DFT results

an O vacancy with added H and OH near the interface of SiO2 on Si(001) (model 3), 0.3 Å into the Si from interface 1
functional: HISS
remark: one site in one model; shallow levels aren't counted; a lower structure may be missing
defect charge stable across the Si bandgap: 0.00 e

Si dangling bond (backed by two Si and one O) with added OH near the interface of HfO2/SiO2 on Si(001), 0.5 Å into the Si from interface 4, the lower (001) face of Si against SiO2
functional: HSE
remark: one site in one model; shallow levels aren't counted; a lower structure may be missing
defect charge stable across the Si bandgap: 0.00 e